First-principles data

MACE-MPA-0 (machine-learned potential) gives a neutral Pt vacancy in Mo5Pt4 (I4/mmm) (27-atom cell, Mo-rich) a formation energy of 2.27 eV.

MACE-MPA-0+D3(BJ) (machine-learned potential) gives the point defect v_I⁰ (next to 1 Cl and 1 I) in ClI (No. 8) (32-atom host supercell, I-rich regime) a formation energy of 0.77 eV.

PBEsol predicts that the point defect Ga_Bi⁰ in intermetallic Ca2GaBi4 (No. 139) (28 atoms per supercell, pure elements as reference) has a formation energy of 0.56 eV.

HSE06 predicts that the point defect v_Mg⁰ (next to 12 Cu, 1 Mg and 3 Y) in intermetallic Mg3YCu8 (No. 1) (36 atoms per supercell, pure elements as reference) (remark: doubtful: it includes the strain energy of another functional's geometry) has a formation energy of 1.03 eV.

HSE06 predicts that the point defect S_Te⁰ (site 2 of 3) in SSe2Te3Zn6 (No. 8) (24 atoms per supercell, pure elements as reference) has a formation energy of -0.63 eV.

r2SCAN gives the point defect v_Zr⁰ in C2Hf3Te2Zr (No. 156) (32 atoms per supercell, pure elements as reference) a formation energy of 3.74 eV.

MACE-MPA-0 (machine-learned potential) gives the point defect v_La⁰ in intermetallic LaRuSn (No. 12) (36 atoms per supercell, pure elements as reference) a formation energy of 3.72 eV.

LDA gives a neutral O interstitial in LiLaC2O6 (C2/c) (40-atom cell, from the pure elements) (remark: doubtful: it includes the strain energy of another functional's geometry) a formation energy of 0.99 eV.

r2SCAN predicts that the point defect Pd_Cu⁰ in intermetallic CoPd9Cu2 (No. 123) (48 atoms per supercell, pure elements as reference) (remark: not the ground state; doubtful: the cells may be in different spin or electronic states, so their differences needn't come from the stated change) has a formation energy of -0.09 eV.

vdW-DF-cx gives the point defect v_Mn⁰ in intermetallic Nb2CrMn (No. 123) (32 atoms per supercell, pure elements as reference) (remark: doubtful: it includes the strain energy of another functional's geometry) a formation energy of 2.45 eV.

MACE-MPA-0 (machine-learned potential) gives the point defect v_O⁰ (2-fold site) in ruthenium silver oxide RuAgO3 (No. 47) (30 atoms per supercell, pure elements as reference) a formation energy of 2.54 eV.

SG4 predicts that the point defect v_Se⁰ (next to 3 Mo) in MoNbS2Se2 (No. 44) (24 atoms per supercell, pure elements as reference) (remark: doubtful: it includes the strain energy of another functional's geometry) has a formation energy of 3.28 eV.

PBEsol gives neutral vanadium on the Ti site in vanadium titanium tantalum oxide VTiTaO6 (No. 102) (36 atoms per supercell, pure elements as reference) a formation energy of 1.99 eV.

r2SCAN predicts that the point defect v_Se⁰ in PbSSe2Sn2 (No. 139) (30 atoms per supercell, pure elements as reference) (remark: doubtful: the cells may differ in a second way, such as a distortion that only some of them made, so their differences needn't come from the stated change) has a formation energy of 2.10 eV.

r2SCAN gives a neutral Sr-on-Cs antisite in Cs2SrMgBi2 (P-4m2) (24-atom cell, from the pure elements) a formation energy of 0.62 eV.

r2SCAN+SOC predicts that the point defect v_Se⁰ in platinum bismuth selenide PtBi2Se (No. 166) (28 atoms per supercell, pure elements as reference) (remark: doubtful: it includes the strain energy of another functional's geometry) has a formation energy of 0.60 eV.